Calculated properties

Task: estimate the r²SCAN result for a neutral As vacancy (V_As) in NiRhAs (#129) (24-atom simulation cell) (remark: doubtful).
Answer: electronic density of states near the Fermi level (within about 0.4 eV) 0.630 states/eV per atom

Q: What does LAK give for a neutral Sn vacancy (V_Sn) in tin tungstate (#109) (24-atom simulation cell)?
A: The electronic density of states near the Fermi level (within about 0.4 eV) is 0.343 states/eV per atom.